## ZnHg4SeTe4 (I-4m2)
PBEsol results
volume: 32 Å^3/atom

## Al3Zn5La2 (P-4m2)
SOGGA results
formation energy: -0.4 eV atom⁻¹

## Cr3Ca2Sr2O10 (I4/mmm)
PBE+U results
lattice parameter along the a axis: 3.885 Å
lattice parameter c: 26.89 Å

## Pt6TiCd (P4/mmm)
PET-OMat-S (machine-learned potential) results
bulk modulus: 201 GPa